Calculated properties

We ran r²SCAN on Au2Al2Se3Te (C2) (pressure: 2 GPa) and found that its volume is 24.6 Å3/atom. When Ag3Tl2BiO6 (C2/m) (under biaxial strain of +0.8% in the (100) plane) is calculated with HSE06, the distance from Tl to its farthest first-shell neighbor is 2.294 Å and the strain perpendicular to the (100) plane is -1.050 %. We ran OFR2 on Au4In7Pd (P-43m) and found that its near-Fermi-level density of states (DOS, window half-width ≈ 0.4 eV) is 0.408 states/eV per atom. We ran SCAN+rVV10 on KICl2 (potassium dichloroiodate) (P6_3/mmc) and found that its calculated smallest direct gap is 2.353 eV. We ran PET-OMAD-S (machine-learned potential) on GaAlN2 (P3m1) (pressure: 6 GPa) and found that its volume is 10.6 Å3/atom. We ran r²SCAN on chalcopyrite magnesium silicon arsenide and found that its volume is 23.4 Å3/atom. We ran SevenNet-l3i5 (machine-learned potential) on CdMg2SeTe2 (C222) and found that its volume is 28.8 Å3/atom. We ran HSE06 on AuLiCuPSe4 (I-4) (ε_[001] = +0.5%, uniaxial) and found that its volume is 22.4 Å3/atom. We ran rVV10 on Sn3S2Te4 (P3m1) and found that its lowest q = 0 optical phonon frequency ν_opt (minus sign if imaginary) is -28.07 cm⁻¹. When Bi2OS2 (Ibam) is calculated with r²SCAN, the distance from Bi to its farthest first-shell neighbor is 2.343 Å. We ran PBEsol on TaW5 (Cmmm) (pressure: 1.5 GPa) and found that its near-Fermi-level density of states (DOS, window half-width ≈ 0.2 eV) is 0.377 states/eV per atom. When SrPdP (I4_1md) (ε_[100] = -0.5%, uniaxial) is calculated with MACE-MPA-0 (machine-learned potential), the E(ε) − E(0) is 0.137 meV/atom and the σ_uniaxial (tensile > 0) is -0.398 GPa. When BaSrAsBr (R3m) is calculated with PBEsol (remark: without LO-TO splitting), the highest phonon wavenumber at q = 0 (without LO–TO splitting) is 161 cm⁻¹. When Hg4AsP7 (P1) is calculated with r²SCAN, the total (electronic + ionic) dielectric constant is 16.3. We ran rSCAN on InVO4 (indium vanadate) (F-43m) and found that its calculated bandgap energy is 4.15 eV. We ran PBEsol on Mg3CdS4 (Cmmm) and found that its calculated smallest direct gap is 1.589 eV.